Computed values

Formula; Symmetry; Method; Mean nearest-neighbour (NN) distance of silicon for a coordination number of 14 [angstrom]; Mean nearest-neighbour (NN) distance of germanium for a coordination number of 14 [angstrom]
Ti₃Fe₅RuSiGe₂; Cm; HSE06 hybrid DFT; 2.635; 2.662